{"formula": "RbAuThTe3", "sg": "Cmcm", "xc": "r²SCAN with spin–orbit coupling", "valence spin splitting [meV]": 0.00, "valence spin splitting coefficient α [eV Å]": 0.00, "conduction spin splitting [meV]": 0.00, "conduction spin splitting coefficient α [eV Å]": 0.00}
{"formula": "Ca3Th2ZrP6", "sg": "C2/m", "xc": "r²SCAN with spin–orbit coupling", "valence spin splitting [meV]": 0.00, "valence spin splitting coefficient α [eV Å]": 0.00, "conduction spin splitting [meV]": 0.00, "conduction spin splitting coefficient α [eV Å]": 0.00}
{"formula": "As2Te2Se", "sg": "R-3m, #166", "xc": "r²SCAN with spin–orbit coupling", "valence spin splitting [meV]": 0.00, "valence spin splitting coefficient α [eV Å]": 0.00, "conduction spin splitting [meV]": 0.00, "conduction spin splitting coefficient α [eV Å]": 0.00}
{"formula": "Na2BaV2O7", "sg": "R32", "xc": "r²SCAN with spin–orbit coupling", "valence spin splitting [meV]": 3, "valence spin splitting coefficient α [eV Å]": 0.05, "conduction spin splitting [meV]": 13, "conduction spin splitting coefficient α [eV Å]": 0.22}